Calculated properties

At the r²SCAN level, an O atom (bonded to 1 In, 1 Ga and 1 Zn; 2.72 Å from the defect) at an O vacancy (charge +2; the missing O was bonded to 1 In and 2 Ga; nearest metals In at 2.5 Å, Ga at 2.6 Å, Ga at 2.8 Å, Zn at 3.3 Å and Zn at 3.3 Å) in low-density non-crystalline InGaZnO4 (mass density 4.75 g/cm³) (remark: such values missed their lab check; a learned potential made the glass) shows a quadrupole coupling C_Q of ¹⁷O of 5.41 MHz and a field-gradient asymmetry η of 0.19.